Calculated properties

formula; symmetry; method; calculated energy band gap [eV]
Ag2GeSeS2; Cmc21; HSE06; 1.48
Rb3Au3Sb2; R-3m; HSE06; 1.54
AgAlTeSe; Cc; HSE06; 2.10
AgAlSeS; Cc; DD-r²SCANH with spin-orbit coupling; 3.20
Rb2PbO2; P-1; DD-r²SCANH with spin-orbit coupling; 3.77
BaPtI6; C2/c; GW (G0W0 from HSE06); 2.30
Ca10(PO4)6Se; P-3; r²SCAN; 4.19
ordered HgSn0.5Si0.5P2; I-4; HSE06; 1.17